Computed values

GeO2 (Pna2_1, No. 33), (010) surface, slab thickness = 14.3 Å by DFT-HSE06 -> average distance from each atom to its closest neighbor 1.719 Å, z_max − z_min of the slab's atomic positions 13.61 Å, shortest interatomic distance d_min 1.619 Å
intermetallic MgRh2In (Fm-3m, No. 225), (110) surface, slab thickness = 6.6 Å by DFT-r2SCAN -> average distance from each atom to its closest neighbor 2.667 Å, z_max − z_min of the slab's atomic positions 4.681 Å, shortest interatomic distance d_min 2.597 Å
intermetallic NiCu4Al5 (P4/mmm, No. 123), (110) surface, slab thickness = 8.3 Å by DFT-r2SCAN -> average distance from each atom to its closest neighbor 2.509 Å, z_max − z_min of the slab's atomic positions 6.500 Å, shortest interatomic distance d_min 2.382 Å
EuFCl (P4/nmm, No. 129), (100) surface, slab thickness = 8.0 Å by DFT-PBEsol -> average distance from each atom to its closest neighbor 2.551 Å, z_max − z_min of the slab's atomic positions 6.195 Å, shortest interatomic distance d_min 2.359 Å
ZrS2Br2 (P-1, No. 2), free-standing 2D crystal, 2L by r2SCAN+D3(BJ) -> average distance from each atom to its closest neighbor 2.428 Å, thickness between the outermost atoms 10.46 Å, average spacing between adjacent layers 6.497 Å
Pb2SnSSe2 (Imm2, No. 44), (100) surface, slab thickness = 8.5 Å by DFT-HSE06 -> average distance from each atom to its closest neighbor 2.734 Å, z_max − z_min of the slab's atomic positions 6.608 Å, shortest interatomic distance d_min 2.598 Å
TiRh4Al5 (P4/mmm), (110) surface, 6.3 Å film by DFT-r2SCAN -> average distance from each atom to its closest neighbor 2.539 Å, z_max − z_min of the slab's atomic positions 4.346 Å, shortest interatomic distance d_min 2.455 Å
CsPdTe (cesium palladium telluride) (C2/m, No. 12), (010) surface, slab thickness = 4.6 Å by DFT-r2SCAN -> average distance from each atom to its closest neighbor 2.898 Å, z_max − z_min of the slab's atomic positions 2.966 Å, shortest interatomic distance d_min 2.527 Å
VNiGe (vanadium nickel germanide) (Pnma, No. 62), (001) surface, slab thickness = 7.0 Å by DFT-r2SCAN -> average distance from each atom to its closest neighbor 2.386 Å, z_max − z_min of the slab's atomic positions 6.000 Å, shortest interatomic distance d_min 2.295 Å
ordered Zr0.5Ti0.5Ge0.5Si1.5 (C2, No. 5), (100) surface, slab thickness = 6.5 Å by DFT-r2SCAN -> average distance from each atom to its closest neighbor 2.534 Å, z_max − z_min of the slab's atomic positions 4.748 Å, shortest interatomic distance d_min 2.417 Å
ScSeS (P-1, No. 2), (100) surface, slab thickness = 11.2 Å by DFT-HSE06 -> average distance from each atom to its closest neighbor 2.444 Å, z_max − z_min of the slab's atomic positions 9.998 Å, shortest interatomic distance d_min 2.381 Å
Pt6Ga8Si (platinum gallium silicide) (R-3, No. 148), (0001) surface, slab thickness = 10.5 Å by DFT-r2SCAN -> average distance from each atom to its closest neighbor 2.512 Å, z_max − z_min of the slab's atomic positions 8.842 Å, shortest interatomic distance d_min 2.409 Å
intermetallic Ru2AuAl3 (P4/mmm, No. 123), (110) surface, slab thickness = 4.3 Å by DFT-r2SCAN -> average distance from each atom to its closest neighbor 2.541 Å, z_max − z_min of the slab's atomic positions 2.603 Å, shortest interatomic distance d_min 2.501 Å
LaAg2SnGe (lanthanum silver tin germanide) (I4mm, No. 107), (100) surface, slab thickness = 8.8 Å by DFT-r2SCAN -> average distance from each atom to its closest neighbor 2.734 Å, z_max − z_min of the slab's atomic positions 7.274 Å, shortest interatomic distance d_min 2.556 Å
BaCuAs (barium copper arsenide) (I4_1md, No. 109), (100) surface, slab thickness = 6.6 Å by DFT-r2SCAN -> average distance from each atom to its closest neighbor 2.662 Å, z_max − z_min of the slab's atomic positions 4.927 Å, shortest interatomic distance d_min 2.302 Å
NiAu2Zn2, (001) film, about 11 Å thick (on the ordered crystal's own axes), with Li for the outermost Zn by DFT-PBEsol -> average distance from each atom to its closest neighbor 2.561 Å, thickness between the outermost atoms 9.196 Å, shortest interatomic distance between a substituted site and the remainder of the film 2.598 Å